DFT results

At the DFT (PBEsol) level, V$_4$Cu$_3$Ni (Fmm2, No. 42) shows a N(E) within ~0.4 eV of E$_F$ of 0.946 states/eV per atom.